DFT results

HSE06 hybrid DFT run on Ag2AlGeS4 (No. 82) finished: largest unsigned sphere-projected magnetic moment among germanium sites = 0.16 Bohr magnetons, largest unsigned sphere-projected magnetic moment among sulfur sites = 0.11 Bohr magnetons
HSE06 hybrid DFT run on Mn9Al2Si8O24(OH)8 (P-1) finished: largest unsigned sphere-projected magnetic moment among manganese sites = 4.27 Bohr magnetons